Relaxed structures from a DFT study of these cases:
- C on Si's site with added F near the interface of SiO2 on the polar faces of 4H-SiC
- C on Si's site near the interface of SiO2 on the polar faces of 4H-SiC

They can include metastable forms and reference structures, such as a clean host or a free molecule. Learned potentials proposed many of the starting structures, and made any amorphous part.

A periodic cell (C92FH8O63Si119, charge +2, net moment 1 μB), relaxed in r2SCAN:
283
Lattice="11.0972 0 0 -0.4268 11.089 0 -0.8096 0.6209 25.9901" pbc="T T T"
C 4.05 4.59 0.491
C 4.921 1.588 0.636
C 3.175 7.581 0.635
C 7.961 0.988 0.731
C 1.881 2.331 0.748
C 0.97 5.255 0.718
C 6.157 6.816 0.696
C 8.276 8.978 0.698
C 10.852 0.057 0.752
C 10.017 2.995 0.767
C 7.028 3.836 0.756
C 9.184 6.016 0.801
C 0.185 8.24 0.805
C 5.305 9.769 0.789
C 2.316 10.51 0.756
Si 3.618 2.853 1.212
Si 2.75 5.81 1.157
Si 6.587 2.12 1.318
Si 5.726 5.078 1.257
Si 7.854 7.272 1.333
Si 4.884 8.039 1.333
Si 1.897 8.77 1.34
Si 7.035 10.263 1.27
Si 4.029 10.996 1.35
Si 1.457 0.61 1.364
Si 0.603 3.53 1.361
Si 8.74 4.258 1.351
Si -0.226 6.537 1.422
Si 9.983 9.448 1.365
Si 9.638 1.308 1.47
C 2.741 5.802 3.127
C 6.582 2.09 3.214
C 3.608 2.851 3.152
C 8.736 4.289 3.229
C 5.706 5.056 3.159
C 7.881 7.256 3.23
C 4.89 8.026 3.238
C 1.904 8.757 3.244
C 7.034 10.242 3.217
C 4.029 10.987 3.24
C 1.464 0.62 3.257
C 9.606 1.326 3.312
C 0.615 3.563 3.252
C -0.223 6.523 3.287
C 9.999 9.466 3.264
Si 6.166 0.368 3.849
Si 3.179 1.134 3.841
Si 8.29 2.557 3.833
Si 5.298 3.333 3.809
Si 2.335 4.084 3.804
Si 7.419 5.516 3.77
Si 4.439 6.294 3.804
Si 0.207 1.851 3.901
Si 10.442 4.796 3.865
Si 1.487 7.027 3.856
Si 9.584 7.748 3.876
Si 6.613 8.491 3.869
Si 3.608 9.261 3.863
Si 0.616 9.982 3.875
Si 8.727 10.697 3.89
C 7.407 5.452 5.632
C 8.278 2.528 5.711
C 5.295 3.331 5.727
C 2.334 4.099 5.729
C 4.442 6.307 5.721
C 6.167 0.348 5.755
C 3.176 1.138 5.757
C 0.194 1.869 5.789
C 10.422 4.805 5.762
C 1.473 7.036 5.782
C 9.604 7.752 5.795
C 3.614 9.262 5.771
C 0.612 9.995 5.786
C 8.727 10.707 5.785
C 6.66 8.431 5.853
Si 8.694 4.239 6.24
Si 6.568 2.086 6.348
Si 5.704 5.066 6.307
Si 7.986 7.035 6.335
Si 1.474 0.646 6.393
Si 9.576 1.355 6.363
Si 3.597 2.864 6.37
Si 0.634 3.606 6.363
Si 2.753 5.817 6.376
Si -0.232 6.524 6.41
Si 4.891 8.02 6.376
Si 1.902 8.773 6.391
Si 10 9.496 6.397
Si 7.031 10.223 6.406
Si 4.028 10.993 6.385
C 8.607 4.351 8.106
C 8.644 5.858 8.064
C 9.558 1.439 8.246
C 6.539 2.151 8.241
C 5.71 5.16 8.216
C 1.468 0.693 8.292
C 3.6 2.907 8.28
C 0.632 3.675 8.252
C 2.748 5.87 8.287
C 4.85 8.097 8.285
C 1.891 8.828 8.291
C 9.982 9.546 8.302
C 6.992 10.375 8.306
C 4.018 11.038 8.291
C -0.229 6.626 8.38
F 7.514 7.866 8.591
Si 10.025 3.163 8.819
Si 6.924 3.869 8.809
Si -0.241 0.242 8.919
Si 7.85 1.008 8.919
Si 4.859 1.672 8.943
Si 1.896 2.432 8.931
Si 4.004 4.627 8.926
Si 3.151 7.6 8.942
Si 5.29 9.835 8.95
Si 2.325 10.558 8.933
Si 1.087 5.358 8.966
C 9.585 6.295 9.029
Si 5.947 6.824 8.983
Si 0.217 8.38 8.973
Si 8.304 9.348 9.035
C 9.304 6.223 10.481
C 10.06 3.156 10.681
C 6.995 3.908 10.655
C 7.882 0.989 10.828
C 1.914 2.46 10.835
C 4.054 4.654 10.83
C 6.181 6.87 10.797
C 3.203 7.615 10.845
C 0.221 8.377 10.837
C 8.319 9.145 10.845
C 5.32 9.835 10.848
C 2.339 10.579 10.819
C -0.659 11.34 10.808
C 4.887 1.701 10.87
C 1.09 5.384 10.85
Si 8.749 4.421 11.025
Si 7.917 7.371 11.344
Si 1.486 0.733 11.434
Si 5.782 5.124 11.413
Si -0.182 6.634 11.43
Si 9.592 1.493 11.46
Si 6.609 2.224 11.455
Si 3.608 2.947 11.521
Si 0.614 3.668 11.474
Si 2.794 5.89 11.494
Si 4.905 8.124 11.505
Si 1.926 8.867 11.464
Si 10.047 9.627 11.455
Si 7.014 10.365 11.488
Si 4.029 11.057 11.508
C 8.77 4.467 12.757
C 7.941 7.336 13.232
C 1.491 0.74 13.284
C 5.835 5.142 13.276
C -0.258 6.604 13.305
C 1.903 8.861 13.327
C 10.038 9.636 13.301
C 9.596 1.528 13.43
C 6.637 2.251 13.375
C 0.576 3.685 13.413
C 2.807 5.917 13.388
C 4.941 8.111 13.422
C 7.033 10.354 13.353
C 4.035 11.044 13.421
C 3.598 2.98 13.476
Si 8.373 2.97 13.834
Si 10.216 4.865 13.837
Si 7.656 5.513 13.776
Si 1.449 7.137 13.931
Si 9.623 7.885 13.857
Si 0.642 10.113 13.927
Si 6.181 0.502 13.991
Si 3.177 1.209 13.994
Si 0.241 1.937 14.019
Si 5.365 3.475 13.985
Si 4.577 6.356 13.955
Si 6.686 8.591 13.96
Si 8.741 10.852 13.965
Si 2.259 4.252 14.07
Si 3.579 9.28 14.074
C 8.731 4.478 15.097
H 1.257 7.199 15.373
O 9.551 7.994 15.48
O 6.061 0.513 15.594
O 2.966 1.091 15.619
O 5.542 3.684 15.606
O 4.829 6.216 15.571
O 7.021 8.589 15.579
O 0.688 10.277 15.564
O 8.741 10.571 15.587
O 0.442 1.721 15.671
O 1.984 4.532 15.673
O 3.349 8.986 15.675
H 8.701 4.489 16.184
Si 8.504 9.053 16.155
Si 1.543 0.609 16.265
Si 5.204 4.963 16.553
Si 2.4 5.173 17.122
O 2.448 6.79 17.096
Si 3.09 8.285 17.145
Si 6.239 0.78 17.172
H 10.422 1.828 17.156
O 7.462 1.818 17.325
O 3.884 4.606 17.404
O 6.289 5.328 17.678
O 8.772 8.984 17.713
O 4.899 1.462 17.784
O 4.553 8.204 17.803
O 6.112 10.414 17.831
O 1.658 0.466 17.858
O 10.017 1.541 17.984
O 2.094 9.154 18.073
O 1.502 4.611 18.337
Si 8.61 2.179 18.411
O 8.734 3.802 18.516
Si 5.6 9.097 18.64
O 8.966 6.506 18.697
Si 8.406 8.008 18.953
O 6.793 8.089 19.046
Si 1.484 10.364 18.968
Si 4.567 2.245 19.174
O 3.003 2.633 19.27
Si 5.902 5.072 19.281
O 5.505 3.515 19.408
Si 8.722 5.103 19.49
Si 1.887 3.723 19.66
O 0.071 10.044 19.668
O 8.147 1.47 19.792
H 4.846 5.963 19.752
O 4.878 9.616 19.969
O 0.535 3.009 20.197
O 7.251 5.259 20.152
O 2.516 10.698 20.187
O 4.965 1.211 20.341
O 9.057 8.611 20.285
O 9.824 4.89 20.643
Si 4.068 10.799 20.688
Si -0.999 9.714 20.836
O 2.442 4.672 20.88
Si 8.67 1.183 21.292
Si -0.508 3.616 21.295
O 9.261 11.009 21.327
O 9.52 2.499 21.73
O 1.055 6.717 21.753
O -0.235 9.036 22.095
O 7.362 0.935 22.236
Si 1.653 5.265 22.172
O 4.529 10.664 22.235
O 0.417 4.231 22.5
Si 0.186 7.638 22.76
Si 5.635 11.509 23.08
O 9.965 6.777 23.2
O 2.533 5.529 23.506
O 5.235 1.55 23.858
O 8.837 4.421 24.098
O 1.122 7.9 24.069
O 4.062 3.662 24.207
O 9.777 1.98 24.303
O 5.089 5.936 24.321
O 3.932 8.125 24.269
O 6.678 8.2 24.278
O 2.414 10.076 24.344
O 8.713 10.319 24.329
O 6.163 10.616 24.311
O 0.003 11.171 24.331
O 2.61 1.537 24.36
Si 9.597 5.842 24.455
Si 3.669 5.146 24.59
Si 4.058 2.168 24.737
Si 5.322 7.466 24.81
Si 2.442 8.518 24.764
Si 7.315 9.626 24.825
Si 1.502 11.268 24.895
Si 9.636 11.57 24.869
Si 8.808 3.071 25.024
O 7.463 2.075 25.322
O -0.091 5.617 25.281
O 8.562 6.733 25.349
H 0.988 2.959 25.642
H 6.247 4.441 25.65
H -0.638 8.817 25.699
H 4.47 10.398 25.685

A periodic cell (C92FH8O63Si119, charge +1), relaxed in r2SCAN:
283
Lattice="11.0972 0 0 -0.4268 11.089 0 -0.8096 0.6209 25.9901" pbc="T T T"
C 4.037 4.588 0.493
C 4.912 1.585 0.638
C 3.164 7.579 0.639
C 7.951 0.986 0.733
C 0.958 5.254 0.726
C 6.146 6.814 0.698
C 8.266 8.976 0.701
C 10.84 0.056 0.758
C 1.867 2.329 0.751
C 10.006 2.995 0.77
C 7.017 3.834 0.756
C 9.172 6.015 0.804
C 0.174 8.239 0.812
C 5.296 9.766 0.791
C 2.305 10.508 0.762
Si 3.605 2.849 1.217
Si 2.738 5.808 1.167
Si 6.579 2.119 1.324
Si 5.715 5.075 1.264
Si 7.843 7.271 1.342
Si 4.875 8.036 1.341
Si 7.026 10.262 1.279
Si 1.445 0.608 1.373
Si 0.591 3.53 1.371
Si 8.727 4.259 1.358
Si -0.24 6.536 1.434
Si 1.887 8.767 1.351
Si 9.972 9.447 1.378
Si 4.021 10.992 1.357
Si 9.625 1.31 1.48
C 3.593 2.845 3.149
C 2.727 5.799 3.132
C 6.574 2.087 3.215
C 8.722 4.292 3.23
C 5.692 5.05 3.157
C 7.868 7.255 3.23
C 4.881 8.021 3.238
C 7.026 10.243 3.216
C 4.021 10.98 3.243
C 1.452 0.617 3.261
C 9.593 1.33 3.319
C 0.601 3.564 3.257
C -0.241 6.524 3.295
C 1.895 8.752 3.251
C 9.988 9.465 3.271
Si 3.17 1.126 3.847
Si 8.278 2.566 3.849
Si 5.284 3.325 3.809
Si 2.323 4.08 3.811
Si 7.402 5.517 3.782
Si 4.429 6.29 3.813
Si 6.158 0.366 3.855
Si 0.196 1.851 3.91
Si 10.423 4.798 3.875
Si 1.47 7.022 3.868
Si 9.564 7.749 3.899
Si 6.604 8.492 3.88
Si 3.602 9.251 3.875
Si 0.608 9.977 3.885
Si 8.718 10.7 3.9
C 7.38 5.46 5.63
C 8.268 2.549 5.729
C 5.275 3.31 5.712
C 2.321 4.092 5.73
C 4.431 6.297 5.721
C 6.161 0.346 5.752
C 3.17 1.123 5.756
C 0.188 1.871 5.793
C 10.4 4.811 5.769
C 1.452 7.028 5.791
C 9.574 7.758 5.81
C 6.655 8.444 5.836
C 3.615 9.243 5.779
C 0.611 9.989 5.789
C 8.725 10.72 5.79
Si 8.669 4.276 6.273
Si 5.677 5.035 6.314
Si 1.47 0.642 6.397
Si 9.566 1.372 6.374
Si 6.555 2.084 6.351
Si 3.582 2.848 6.374
Si 0.618 3.611 6.37
Si 2.742 5.812 6.383
Si -0.267 6.53 6.42
Si 7.947 7.042 6.389
Si 4.912 8.004 6.394
Si 1.902 8.759 6.4
Si 9.997 9.506 6.411
Si 7.03 10.232 6.416
Si 4.027 10.976 6.389
C 8.534 4.43 8.126
C 6.518 2.142 8.238
C 5.614 5.037 8.2
C 8.231 6.041 8.207
C 1.483 0.697 8.292
C 9.554 1.481 8.253
C 3.57 2.872 8.28
C 0.615 3.682 8.255
C 2.725 5.857 8.286
C 4.994 8.007 8.287
C 1.915 8.785 8.296
C 10.038 9.617 8.31
C 7.008 10.446 8.311
C 4.03 10.995 8.291
C -0.35 6.584 8.374
F 7.737 8.134 8.432
Si 9.996 3.216 8.822
Si 6.884 3.845 8.807
Si -0.215 0.28 8.918
Si 7.84 1.044 8.92
Si 4.846 1.645 8.938
Si 1.884 2.428 8.927
Si 3.972 4.593 8.914
Si 6.271 6.622 8.885
Si 3.24 7.561 8.928
Si 5.341 9.788 8.936
Si 2.329 10.533 8.927
Si 1.046 5.376 8.959
C 9.423 6.312 9.024
Si 0.202 8.36 8.964
Si 8.368 9.476 9.048
C 9.28 6.231 10.502
C 10.054 3.176 10.682
C 6.989 3.902 10.656
C -0.226 0.267 10.811
C 7.883 1.001 10.832
C 1.911 2.462 10.834
C 4.053 4.646 10.824
C 1.088 5.388 10.847
C 6.225 6.852 10.761
C 3.224 7.605 10.832
C 0.223 8.373 10.831
C 5.337 9.826 10.84
C 2.342 10.573 10.814
C 4.885 1.692 10.868
C 8.335 9.171 10.851
Si 8.736 4.436 11.03
Si 7.922 7.38 11.336
Si 1.493 0.734 11.43
Si 5.787 5.132 11.395
Si -0.191 6.63 11.416
Si 1.938 8.854 11.444
Si 9.593 1.507 11.456
Si 6.606 2.226 11.454
Si 3.61 2.945 11.512
Si 0.613 3.675 11.467
Si 2.799 5.886 11.478
Si 4.939 8.097 11.458
Si 10.058 9.635 11.454
Si 7.023 10.371 11.484
Si 4.039 11.043 11.494
C 8.763 4.464 12.762
C 7.946 7.346 13.234
C 1.498 0.739 13.284
C 5.835 5.142 13.269
C -0.259 6.603 13.299
C 1.909 8.855 13.313
C 10.049 9.64 13.303
C 9.599 1.534 13.431
C 6.635 2.25 13.378
C 0.576 3.687 13.412
C 2.809 5.914 13.379
C 4.953 8.105 13.401
C 7.038 10.358 13.354
C 4.04 11.038 13.413
C 3.6 2.977 13.473
Si 8.371 2.973 13.837
Si 10.213 4.867 13.833
Si 7.654 5.521 13.771
Si 4.58 6.357 13.94
Si 1.451 7.133 13.916
Si 9.627 7.888 13.852
Si 0.653 10.11 13.918
Si 6.183 0.501 13.984
Si 3.184 1.206 13.986
Si 0.244 1.937 14.012
Si 5.365 3.477 13.976
Si 6.691 8.591 13.952
Si 8.747 10.856 13.96
Si 2.262 4.252 14.059
Si 3.59 9.27 14.05
C 8.73 4.484 15.1
H 1.262 7.198 15.359
O 9.558 7.998 15.479
O 6.057 0.51 15.592
O 2.975 1.091 15.616
O 5.538 3.683 15.602
O 4.823 6.218 15.564
O 7.022 8.596 15.578
O 0.703 10.27 15.559
O 8.747 10.576 15.586
O 0.445 1.715 15.669
O 1.993 4.528 15.668
O 3.36 8.98 15.66
Si 8.507 9.056 16.144
H 8.704 4.499 16.187
Si 1.551 0.606 16.254
Si 5.203 4.966 16.54
H 10.411 1.8 17.137
Si 2.405 5.174 17.112
O 2.45 6.791 17.094
Si 3.094 8.285 17.126
Si 6.233 0.783 17.164
O 7.457 1.821 17.325
O 3.888 4.611 17.407
O 6.289 5.328 17.671
O 8.772 8.987 17.707
O 4.895 1.469 17.778
O 4.553 8.207 17.798
O 6.107 10.423 17.837
O 1.658 0.465 17.851
O 10.015 1.54 17.979
O 2.1 9.154 18.061
O 1.505 4.615 18.332
Si 8.608 2.178 18.406
O 8.733 3.8 18.52
Si 5.598 9.099 18.635
O 8.964 6.505 18.694
Si 8.405 8.01 18.943
O 6.793 8.092 19.041
Si 1.487 10.362 18.956
Si 4.565 2.247 19.168
O 3.001 2.635 19.274
Si 5.897 5.075 19.27
O 5.501 3.518 19.411
Si 8.717 5.104 19.487
Si 1.885 3.728 19.655
H 4.843 5.967 19.742
O 0.077 10.04 19.666
O 8.146 1.47 19.789
O 4.879 9.611 19.97
O 7.245 5.263 20.145
O 0.53 3.016 20.189
O 2.518 10.697 20.177
O 4.966 1.21 20.332
O 9.058 8.609 20.277
O 9.815 4.891 20.645
Si 4.069 10.799 20.682
Si -0.998 9.711 20.83
O 2.436 4.675 20.877
Si 8.668 1.181 21.289
Si -0.513 3.617 21.291
O 9.258 11.005 21.319
O 9.521 2.495 21.726
O 1.045 6.714 21.754
O -0.241 9.031 22.092
O 7.358 0.935 22.233
Si 1.648 5.264 22.172
O 4.526 10.668 22.231
O 0.413 4.227 22.496
Si 0.178 7.635 22.764
Si 5.63 11.513 23.081
O 9.956 6.774 23.202
O 2.527 5.526 23.505
O 5.225 1.553 23.853
O 8.833 4.418 24.098
O 1.115 7.897 24.069
O 4.049 3.66 24.209
O 9.768 1.978 24.306
O 5.076 5.937 24.32
O 3.921 8.124 24.272
O 6.663 8.204 24.279
O 2.399 10.073 24.347
O 8.702 10.319 24.331
O 6.156 10.618 24.309
O -0.007 11.172 24.336
O 2.604 1.53 24.362
Si 9.586 5.842 24.462
Si 3.658 5.144 24.598
Si 4.05 2.166 24.744
Si 5.311 7.465 24.818
Si 2.432 8.516 24.774
Si 7.305 9.626 24.832
Si 1.492 11.265 24.904
Si 9.626 11.57 24.879
Si 8.8 3.069 25.031
O 7.455 2.073 25.322
O -0.102 5.624 25.285
O 8.546 6.73 25.348
H 0.97 2.957 25.646
H 6.237 4.439 25.651
H -0.65 8.816 25.707
H 4.462 10.395 25.688

A periodic cell (C92FH8O63Si119, net moment 1 μB), relaxed in r2SCAN:
283
Lattice="11.0972 0 0 -0.4268 11.089 0 -0.8096 0.6209 25.9901" pbc="T T T"
C 4.073 4.607 0.48
C 4.947 1.611 0.636
C 3.18 7.596 0.595
C 10.873 0.087 0.734
C 7.983 1.022 0.693
C 1.909 2.351 0.742
C 10.04 3.021 0.749
C 7.049 3.86 0.743
C 0.991 5.271 0.695
C 6.172 6.836 0.663
C 8.295 9.003 0.664
C 5.318 9.793 0.746
C 2.338 10.531 0.743
C 9.203 6.039 0.775
C 0.204 8.264 0.774
Si 2.771 5.825 1.147
Si 3.645 2.871 1.223
Si 7.053 10.31 1.214
Si 6.615 2.148 1.327
Si 8.761 4.283 1.341
Si 5.75 5.1 1.253
Si 7.872 7.294 1.303
Si 4.883 8.058 1.284
Si 1.914 8.79 1.325
Si 10.003 9.477 1.34
Si 4.053 11.015 1.349
Si 1.48 0.631 1.364
Si 0.629 3.548 1.355
Si -0.203 6.556 1.394
Si 9.654 1.338 1.465
C 5.736 5.077 3.15
C 2.771 5.813 3.107
C 7.058 10.311 3.125
C 1.492 0.637 3.248
C 6.616 2.126 3.22
C 3.642 2.868 3.154
C 0.645 3.576 3.234
C 8.764 4.317 3.209
C -0.194 6.539 3.246
C 7.891 7.293 3.191
C 4.875 8.042 3.157
C 1.923 8.775 3.219
C 10.024 9.502 3.222
C 4.058 11.005 3.233
C 9.626 1.36 3.304
Si 6.575 8.585 3.718
Si 5.331 3.358 3.832
Si 2.364 4.096 3.808
Si 10.471 4.81 3.85
Si 7.449 5.533 3.766
Si 4.47 6.315 3.798
Si 1.519 7.04 3.836
Si 9.626 7.785 3.817
Si 6.197 0.403 3.851
Si 3.208 1.147 3.852
Si 0.233 1.865 3.904
Si 8.324 2.602 3.868
Si 3.625 9.274 3.857
Si 0.639 9.996 3.871
Si 8.745 10.724 3.872
C 7.458 5.538 5.646
C 6.567 8.587 5.564
C 5.344 3.357 5.742
C 2.371 4.095 5.723
C 10.474 4.811 5.721
C 4.48 6.316 5.713
C 1.505 7.037 5.737
C 9.608 7.78 5.707
C 6.207 0.384 5.76
C 3.213 1.138 5.759
C 0.227 1.864 5.781
C 8.328 2.608 5.754
C 3.632 9.263 5.766
C 0.636 9.99 5.774
C 8.748 10.725 5.762
Si 7.851 7.306 5.927
Si 8.767 4.349 6.332
Si -0.216 6.529 6.344
Si 1.505 0.634 6.402
Si 9.604 1.369 6.382
Si 6.623 2.111 6.379
Si 3.642 2.864 6.386
Si 0.668 3.596 6.367
Si 5.76 5.094 6.356
Si 2.784 5.816 6.379
Si 4.93 8.031 6.374
Si 1.926 8.756 6.393
Si 10.017 9.497 6.401
Si 7.053 10.221 6.394
Si 4.07 10.988 6.398
F 7.456 7.489 7.479
C 0.683 3.589 8.248
C 8.849 4.458 8.215
C -0.313 6.453 8.227
C 1.507 0.635 8.293
C 9.604 1.373 8.259
C 6.649 2.101 8.265
C 3.654 2.864 8.287
C 5.792 5.102 8.252
C 2.776 5.817 8.282
C 5.006 7.989 8.31
C 1.928 8.731 8.286
C 10.034 9.482 8.295
C 7.098 10.136 8.323
C 4.08 10.978 8.298
C 9.321 5.946 8.425
Si 10.074 3.11 8.846
Si 7.065 3.871 8.841
Si 7.917 0.847 8.928
Si 4.924 1.631 8.945
Si 1.941 2.375 8.926
Si 4.07 4.597 8.926
Si 1.051 5.31 8.908
Si 3.251 7.531 8.933
Si 0.184 8.223 8.906
Si 2.354 10.483 8.924
Si -0.643 11.237 8.918
Si 5.364 9.726 8.953
Si 6.355 6.725 9.085
Si 8.437 8.869 9.116
C 8.474 6.804 9.311
C 10.028 3.14 10.709
C 6.966 3.873 10.695
C 8.991 6.274 10.711
C 7.874 0.935 10.844
C 1.901 2.419 10.835
C 4.024 4.618 10.838
C 1.007 5.366 10.822
C 3.177 7.577 10.845
C 0.171 8.319 10.802
C 2.325 10.527 10.814
C -0.672 11.289 10.815
C 4.881 1.656 10.876
C 6.109 6.848 10.941
C 5.311 9.786 10.868
C 8.28 9.095 10.961
Si 8.696 4.436 11.085
Si 1.47 0.685 11.423
Si -0.329 6.609 11.39
Si 1.879 8.808 11.433
Si 9.579 1.455 11.459
Si 6.602 2.183 11.458
Si 3.595 2.908 11.509
Si 0.587 3.641 11.46
Si 5.746 5.097 11.454
Si 2.737 5.856 11.467
Si 4.862 8.08 11.537
Si 10.01 9.572 11.469
Si 7.003 10.317 11.514
Si 4.018 11.006 11.498
Si 7.797 7.367 11.598
C 8.726 4.398 12.823
C 1.467 0.695 13.284
C 5.796 5.086 13.328
C -0.321 6.565 13.314
C 1.86 8.815 13.314
C 10.011 9.586 13.332
C 9.576 1.481 13.439
C 6.61 2.201 13.397
C 0.552 3.647 13.417
C 2.763 5.875 13.375
C 6.999 10.313 13.403
C 4.004 11.002 13.425
C 3.571 2.936 13.476
C 7.858 7.306 13.454
C 4.891 8.084 13.484
Si 8.35 2.91 13.873
Si 10.182 4.818 13.86
Si 7.619 5.452 13.861
Si 1.396 7.09 13.907
Si 9.58 7.847 13.933
Si 0.612 10.068 13.925
Si 6.148 0.461 14.002
Si 3.15 1.169 13.983
Si 0.216 1.897 14.007
Si 5.331 3.421 13.999
Si 4.531 6.315 13.967
Si 8.717 10.815 13.977
Si 2.233 4.212 14.056
Si 6.624 8.574 14.082
Si 3.528 9.242 14.073
C 8.714 4.4 15.16
H 1.233 7.154 15.356
O 6.011 0.484 15.616
O 2.949 1.064 15.618
O 5.48 3.618 15.637
O 4.761 6.165 15.598
O 9.539 8.005 15.564
O 0.676 10.24 15.57
O 8.739 10.58 15.615
O 0.42 1.686 15.671
O 1.983 4.495 15.676
O 6.969 8.649 15.711
O 3.281 8.979 15.69
Si 1.526 0.579 16.25
H 8.698 4.414 16.246
Si 8.488 9.077 16.205
Si 5.157 4.911 16.56
H 10.379 1.786 17.083
Si 2.373 5.147 17.116
O 2.417 6.765 17.12
Si 3.051 8.264 17.142
Si 6.195 0.79 17.175
O 7.427 1.823 17.331
O 3.849 4.578 17.451
O 6.251 5.28 17.687
O 4.865 1.499 17.781
O 4.523 8.2 17.796
O 8.76 9.033 17.774
O 1.643 0.442 17.851
O 10.002 1.572 17.949
O 6.052 10.447 17.895
O 2.068 9.118 18.105
O 1.462 4.59 18.333
Si 8.593 2.187 18.39
O 8.707 3.81 18.534
Si 5.553 9.095 18.646
O 8.927 6.525 18.719
Si 8.371 8.03 18.977
Si 1.455 10.348 18.963
O 6.759 8.101 19.06
Si 4.527 2.242 19.183
O 2.958 2.605 19.295
Si 5.859 5.064 19.287
O 5.447 3.516 19.476
Si 8.683 5.115 19.497
Si 1.851 3.712 19.655
H 4.819 5.977 19.75
O 0.033 10.038 19.655
O 8.155 1.471 19.776
O 4.814 9.57 19.988
O 0.494 3.015 20.204
O 7.212 5.26 20.158
O 2.472 10.69 20.201
O 4.939 1.182 20.324
O 9.014 8.615 20.328
O 9.789 4.91 20.652
Si 4.029 10.779 20.69
Si 10.075 9.72 20.836
O 2.421 4.66 20.871
Si 8.659 1.194 21.28
Si -0.54 3.636 21.299
O 9.257 11.026 21.332
O 9.488 2.518 21.732
O 1.061 6.72 21.733
O -0.228 9.049 22.081
O 7.34 0.941 22.204
Si 1.647 5.266 22.165
O 4.508 10.668 22.235
O 0.397 4.248 22.496
Si 0.197 7.649 22.738
Si 5.625 11.516 23.064
O 9.976 6.793 23.176
O 2.536 5.521 23.493
O 5.239 1.558 23.849
O 1.142 7.911 24.032
O 8.858 4.441 24.069
O 4.09 3.678 24.197
O 3.945 8.151 24.239
O 6.691 8.221 24.244
O 9.795 2.006 24.287
O 5.092 5.96 24.284
O 2.413 10.095 24.317
O 8.728 10.353 24.302
O 6.179 10.63 24.285
O 0.022 11.202 24.315
O 2.631 1.559 24.356
Si 9.616 5.859 24.438
Si 3.682 5.159 24.583
Si 4.078 2.189 24.745
Si 2.453 8.537 24.74
Si 5.335 7.486 24.785
Si 7.335 9.644 24.801
Si 1.518 11.29 24.89
Si 9.655 11.6 24.859
Si 8.829 3.1 25.011
O 7.471 2.13 25.291
O -0.069 5.638 25.253
O 8.574 6.747 25.319
H 1.025 2.978 25.636
H 6.264 4.456 25.638
H 4.46 10.435 25.645
H -0.614 8.844 25.668
